Simulation summary

| crystal | space group | system | functional | remark | result | measured |
|---|---|---|---|---|---|---|
| SrPdSb | I41md, tetragonal | Sr-site Na, 1 in 10 | PBEsol | - | average DOS within approximately ±0.4 eV of the Fermi level 0.463 states/eV per atom | - |
| BaPdO3(11-20) surface | P63mc, hexagonal | 11.3 Å film | vdW-DF-cx | doubtful: it includes the strain energy of another functional's geometry | surface formation energy 0.90 J/m² | - |
| In3Al5PAs7 | Pm, monoclinic | neutral As antisite on the In site (site 2 of 3), 32-atom cell | DD-r²SCANH | - | calculated largest eigenvalue gap in the neighborhood of the Fermi level 0.605 eV; calculated E_gap (HOMO-LUMO) 0.605 eV | - |
| Ba3Fe2SnO9 | P-3m1 | - | LDA | - | calculated E_g 0.00 eV | - |
| Cs3K3H4F2 | C2, monoclinic | - | PBEsol | - | formation energy -1.01 eV per atom | - |
| CaPd2Au4 | I4/mmm | Cd substituting for Pd, 1 in 8 | r²SCAN+SOC | - | average DOS within approximately ±0.4 eV of the Fermi level 0.301 states/eV per atom | - |
| TiTaSn | - | (001) thin film, about 7 Å thick, with Al for the outermost Sn | LDA | - | average DOS within approximately ±0.2 eV of the Fermi level 1.442 states/eV per atom | - |
| CsH | P63/mmc | neutral H vacancy, 36-atom cell | PBEsol | - | calculated largest eigenvalue gap in the neighborhood of the Fermi level 1.569 eV; calculated E_gap (HOMO-LUMO) 0.068 eV | CsH (Fm-3m): band gap 4.4 eV (at zero pressure) |
| MgHfNiCu | F-43m | (110) surface, 8.8 Å film | r2SCAN | - | average DOS within approximately ±0.2 eV of the Fermi level 0.736 states/eV per atom | - |
| stannite Cu2HgGeS4 | I-42m, tetragonal | Cu-site Ta, 1 in 8 | HISS | - | calculated largest eigenvalue gap in the neighborhood of the Fermi level 1.078 eV; calculated E_gap (HOMO-LUMO) 1.078 eV | undoped Cu2HgGeS4 (high-temperature orthorhombic, Pmn21): band gap 1.6 eV |
| Ga2PSb | P3m1 | (11-20) surface, 4.1 Å film | HSE12+SOC | - | valence band maximum below the vacuum level 5.84 eV | - |
| YHfNi | P4/nmm, tetragonal | - | PBEsol | - | calculated E_g 0.00 eV | - |